Computed values

ωB97X-D3(BJ) run on gaseous SiF3(O2CH)⁻, doublet, anion of: trifluoro(formato)silane finished: minimum F-Si-O angle = 92 °, maximum bond angle θ(F-Si-O) = 167 °, angle between two Si–O bonds = 75 °